r2SCAN+rVV10 run on Sn2TaO6 (Pnna) finished: formation energy = -2.36 eV atom⁻¹
r2SCAN+rVV10 run on cuprite (dicopper oxide) finished: formation energy = -0.49 eV atom⁻¹ [lab value: formation enthalpy -166.7 kJ/mol (cubic, 298 K)]
r²SCAN run on Sr5GeAs2 (C2/c), spin-unpolarized finished: computed band gap = 0.09 eV
r2SCAN+rVV10 run on molybdenum tetraphosphide (MoP4) (Pmc21), spin-unpolarized finished: atomic volume = 17.4 A^3/atom